* Mg3ZnO4 (Pm-3m), +0.5% uniaxial strain along [110]: DFT (PBE) (remark: without LO-TO splitting) top zone-centre optical mode 508 cm^-1
* In2PN (#115): MACE-MPA-0 (machine-learned potential) (remark: without LO-TO splitting) top zone-centre optical mode 403 cm^-1
* aluminum indium oxide AlInO3 (#167): PW91 computed energy gap 1.98 eV
* In3Al3PAs5 (#156), -3% biaxial strain in the (0001) plane: DFT-LDA hole eff. mass (directional harmonic avg.) 0.138 m₀, total energy per atom referenced to zero strain 20.89 meV per atom, mean in-plane stress σ_∥ (positive = tensile) -4.699 GPa
* titanium aluminum carbide Ti3Al3C5 (#194): r2SCAN meta-GGA volume per atom 10.6 Å3/atom
* ruthenium gallium phosphide Ru2GaP (#4): DFT (PBE) enthalpy of formation -0.41 eV per atom
* MnNiP2 (P-3m1): DFT (PBE) average DOS within approximately ±0.2 eV of the Fermi level 0.504 states/eV per atom, spin polarisation in the vicinity of the Fermi level -2.45 %, maximum local spin moment 1.994 Bohr magnetons
* hafnium zirconium titanium oxide HfZrTi2O8 (#21): B3LYP computed energy gap 4.03 eV
* Hg3SSeTe (#156): PET-OMat-S (machine-learned potential) volume per atom 31.5 Å3/atom
* barium calcium titanium oxide BaCaTi2O6 (#38), -1% biaxial strain in the (001) plane: r2SCAN meta-GGA m_e* 0.70 m₀
* Ba2LaSbO6 (#12), at 6 GPa: DFT (PBEsol) maximum first-shell bond length around lanthanum 2.312 Å, volume change -4.185 %
* Ge2ZrSiO6 (#123): DFT (PBEsol) density 5.145 g/cc, mean distance to the closest neighbouring atom 1.995 Å, lattice constant a 3.947 Å, c 7.469 Å, mean distance between the silicon site and the 6 closest atoms 1.865 Å